Computed values

amorphous indium gallium zinc oxide with an atomic ratio of In:Ga:Zn = 1:2:1, H on metal at an O vacancy holding one H (charge -1; with two electrons trapped on metals) by LAK on r2SCAN geometries (remark: such values missed their lab check, which had only other elements; a learned potential made the glass; some sites may ionize in a larger cell; some sites aren't minima in HSE06; some sites include a lasting rearrangement of the glass; most sites are probably less stable than at charge +1) -> size of the quadrupole coupling C_Q of ²H (mean over the 5 sites where it's bonded to 1 Ga and 1 Zn) 0.079 MHz, size of the quadrupole coupling C_Q of ²H (mean over the 6 sites where it's bonded to 1 In and 1 Zn) 0.062 MHz
amorphous ternary oxide containing indium and gallium in a mole ratio of 1 to 2, H on metal at an O vacancy holding two H (charge 0) by r2SCAN (remark: such values missed their lab check, which had only other elements; a learned potential made the glass; some sites include a lasting rearrangement of the glass) -> size of the quadrupole coupling C_Q of ²H (mean over 16 sites) 0.076 MHz, size of the quadrupole coupling C_Q of ²H (lowest of 16 sites) 0.028 MHz, size of the quadrupole coupling C_Q of ²H (highest of 16 sites) 0.097 MHz, scatter (1σ) of the size of the quadrupole coupling C_Q of ²H (over 16 sites) 0.015 MHz, size of the quadrupole coupling C_Q of ²H (mean over the 9 sites where it's bonded to 1 Ga) 0.077 MHz, size of the quadrupole coupling C_Q of ²H (mean over the 4 sites where it's bonded to 2 Ga) 0.085 MHz
amorphous ternary oxide containing indium and gallium in a mole ratio of 1 to 1, H on metal at an O vacancy holding one H (charge -1; with two electrons trapped on metals) by LAK on r2SCAN geometries (remark: such values missed their lab check, which had only other elements; a learned potential made the glass; some sites may ionize in a larger cell; some sites aren't minima in HSE06; some sites include a lasting rearrangement of the glass; most sites are probably less stable than at charge +1) -> size of the quadrupole coupling C_Q of ²H (mean over 33 sites) 0.069 MHz, size of the quadrupole coupling C_Q of ²H (lowest of 33 sites) 0.045 MHz, size of the quadrupole coupling C_Q of ²H (highest of 33 sites) 0.097 MHz, scatter (1σ) of the size of the quadrupole coupling C_Q of ²H (over 33 sites) 0.017 MHz, size of the quadrupole coupling C_Q of ²H (mean over the 3 sites where it's bonded to 1 Ga) 0.081 MHz, size of the quadrupole coupling C_Q of ²H (mean over the 6 sites where it's bonded to 1 In) 0.053 MHz
amorphous-phase In$_{2}$O$_{3}$, hydroxyl's H at an O vacancy holding two H (charge +2) by LAK on r2SCAN geometries (remark: such values missed their lab check, which had only other elements; a learned potential made the glass) -> size of the quadrupole coupling C_Q of ²H (mean over 7 sites) 0.258 MHz, size of the quadrupole coupling C_Q of ²H (lowest of 7 sites) 0.219 MHz, size of the quadrupole coupling C_Q of ²H (highest of 7 sites) 0.289 MHz, scatter (1σ) of the size of the quadrupole coupling C_Q of ²H (over 7 sites) 0.026 MHz
amorphous ternary oxide containing gallium and zinc in a mole ratio of 2 to 1, hydroxyl's H at an O vacancy holding two H (charge +2) by r2SCAN (remark: such values missed their lab check, which had only other elements; a learned potential made the glass; some sites include a lasting rearrangement of the glass) -> size of the quadrupole coupling C_Q of ²H (mean over 8 sites) 0.251 MHz, size of the quadrupole coupling C_Q of ²H (lowest of 8 sites) 0.179 MHz, size of the quadrupole coupling C_Q of ²H (highest of 8 sites) 0.288 MHz, scatter (1σ) of the size of the quadrupole coupling C_Q of ²H (over 8 sites) 0.040 MHz
amorphous In-Ga-Zn oxide (In:Ga:Zn = 4:2:3), hydroxyl's H at interstitial H (charge -1; with two electrons trapped on metals) by LAK on r2SCAN geometries (remark: such values missed their lab check, which had only other elements; a learned potential made the glass; most sites may ionize in a larger cell; some sites include a lasting rearrangement of the glass; most sites are probably less stable than at charge +1) -> size of the quadrupole coupling C_Q of ²H (mean over the 6 sites where its O is bonded to 2 In and 1 Zn) 0.241 MHz
amorphous ternary oxide containing indium and gallium in a mole ratio of 1 to 5, hydroxyl's H at an O vacancy holding two H (charge +2) by HSE06 on r2SCAN geometries (remark: such values missed their lab check, which had only other elements; a learned potential made the glass; some sites include a lasting rearrangement of the glass) -> size of the quadrupole coupling C_Q of ²H (mean over 9 sites) 0.218 MHz, size of the quadrupole coupling C_Q of ²H (lowest of 9 sites) 0.166 MHz, size of the quadrupole coupling C_Q of ²H (highest of 9 sites) 0.291 MHz, scatter (1σ) of the size of the quadrupole coupling C_Q of ²H (over 9 sites) 0.040 MHz
amorphous In-Ga-Zn oxide (In:Ga:Zn = 3:1:1), hydroxyl's H at interstitial H (charge -1; with two electrons trapped on metals) by LAK on r2SCAN geometries (remark: such values missed their lab check, which had only other elements; a learned potential made the glass; most sites may ionize in a larger cell; some sites aren't minima in HSE06; most sites include a lasting rearrangement of the glass; most sites are probably less stable than at charge +1) -> size of the quadrupole coupling C_Q of ²H (mean over 33 sites) 0.239 MHz, size of the quadrupole coupling C_Q of ²H (lowest of 33 sites) 0.127 MHz, size of the quadrupole coupling C_Q of ²H (highest of 33 sites) 0.302 MHz, scatter (1σ) of the size of the quadrupole coupling C_Q of ²H (over 33 sites) 0.044 MHz, size of the quadrupole coupling C_Q of ²H (mean over the 9 sites where its O is bonded to 2 In) 0.258 MHz, size of the quadrupole coupling C_Q of ²H (mean over the 10 sites where its O is bonded to 2 In and 1 Zn) 0.241 MHz
amorphous ternary oxide containing indium and zinc in a mole ratio of 1 to 1, hydroxyl's H at interstitial H (charge +1) by LAK on r2SCAN geometries (remark: such values missed their lab check, which had only other elements; a learned potential made the glass; some sites aren't minima in HSE06; some sites include a lasting rearrangement of the glass) -> size of the quadrupole coupling C_Q of ²H (mean over 28 sites) 0.213 MHz, size of the quadrupole coupling C_Q of ²H (lowest of 28 sites) 0.081 MHz, size of the quadrupole coupling C_Q of ²H (highest of 28 sites) 0.295 MHz, scatter (1σ) of the size of the quadrupole coupling C_Q of ²H (over 28 sites) 0.058 MHz, size of the quadrupole coupling C_Q of ²H (mean over the 9 sites where its O is bonded to 2 In and 1 Zn) 0.203 MHz, size of the quadrupole coupling C_Q of ²H (mean over the 8 sites where its O is bonded to 3 In) 0.210 MHz
amorphous In-Ga-Zn oxide (In:Ga:Zn = 1:4:1), hydroxyl's H at interstitial H (charge +1) by LAK on r2SCAN geometries (remark: such values missed their lab check, which had only other elements; a learned potential made the glass; some sites include a lasting rearrangement of the glass) -> size of the quadrupole coupling C_Q of ²H (mean over 32 sites) 0.244 MHz, size of the quadrupole coupling C_Q of ²H (lowest of 32 sites) 0.138 MHz, size of the quadrupole coupling C_Q of ²H (highest of 32 sites) 0.305 MHz, scatter (1σ) of the size of the quadrupole coupling C_Q of ²H (over 32 sites) 0.050 MHz, size of the quadrupole coupling C_Q of ²H (mean over the 7 sites where its O is bonded to 2 Ga) 0.249 MHz, size of the quadrupole coupling C_Q of ²H (mean over the 6 sites where its O is bonded to 1 Ga and 1 Zn) 0.248 MHz
amorphous Ga-Zn oxide (Ga:Zn = 1:2), H on metal at an O vacancy holding one H (charge +1) by LAK on r2SCAN geometries (remark: such values missed their lab check, which had only other elements; a learned potential made the glass; some sites include a lasting rearrangement of the glass) -> size of the quadrupole coupling C_Q of ²H (mean over 21 sites) 0.068 MHz, size of the quadrupole coupling C_Q of ²H (lowest of 21 sites) 0.038 MHz, size of the quadrupole coupling C_Q of ²H (highest of 21 sites) 0.092 MHz, scatter (1σ) of the size of the quadrupole coupling C_Q of ²H (over 21 sites) 0.013 MHz, size of the quadrupole coupling C_Q of ²H (mean over the 13 sites where it's bonded to 1 Ga and 1 Zn) 0.069 MHz, size of the quadrupole coupling C_Q of ²H (mean over the 5 sites where it's bonded to 2 Zn) 0.056 MHz